Calculated properties

| formula | space group | functional | remark | result |
|---|---|---|---|---|
| BaGdO6I | #149 | HSE06 | - | theoretical E_gap 3.83 eV |
| MnFe5Pt2 | #47 | vdW-DF2 | doubtful: it relaxed to a cell whose proportions differ from the given one's by over 8% | net magnetization 2.23 μB per atom |
| Zr2MoGe6 | C222 | PBEsol+DMFT | - | max. long-lived d moment (PM state) 0.085 μ_B; largest instantaneous d-electron local moment 1.768 μ_B; quasiparticle mass enhancement 1.042 |
| CrMnPd6 | #123 | PET-OMat-S (machine-learned potential) | - | lowest zone-center optical phonon frequency (negative if imaginary) 91.54 cm-1 |